Q: What does r2SCAN meta-GGA give for Ti2WGe6 [No. 21] (biaxially strained by -1.5% in the (001) plane)?
A: The lattice constant a is 4.818 Å, the lattice constant b is 8.351 Å, the lattice constant c is 6.737 Å, the density is 8.765 g/cm³, the mean distance to the nearest neighbour is 2.632 Å and the shortest distance from W to its first shell of neighbours is 2.653 Å.

Task: estimate the DFT (PBE) result for Ca2SeSO6 [No. 31] (+3.6% equibiaxial strain in (001), other strain components zero).
Answer: mean distance to the nearest neighbour 1.795 Å, shortest distance from Se to its first shell of neighbours 1.723 Å and longest distance from Se to its first shell of neighbours 1.734 Å